Calculations on PtCuBe4 (F-43m) with linear response in PBEsol yield a λ of 0.30.
With r²SCAN, for the best-conducting or the mean polarisation, we obtain for PdHg4 (Im-3m) an energy of the first plasmon for the polarisation of highest conductivity or averaged over polarisations of 8.69 eV.